Computed values

[DFT-r2SCAN] Ti₆Al₂C (P6̄2m), on the lattice of Ti6Ga2C: mean distance to the nearest neighbour = 2.488 Å, mean distance from the Al site to its 9 nearest neighbours = 2.691 Å
[DFT-r2SCAN] In4GaAl3As8 (I-4m2), on the lattice of In4GaAl3Sb8: mean distance to the nearest neighbour = 2.717 Å, mean distance from the As site to its 4 nearest neighbours = 2.754 Å